Computed values

We ran r2SCAN+U on Ba$_2$ZrVO$_6$ [I4/mmm] and found that its Ba root mean square displacement (1D RMSD) at 298 K is 0.073 Å, its Zr root mean square displacement (1D RMSD) at 298 K is 0.057 Å, its V root mean square displacement (1D RMSD) at 298 K is 0.060 Å and its O root mean square displacement (1D RMSD) at 298 K is 0.080 Å.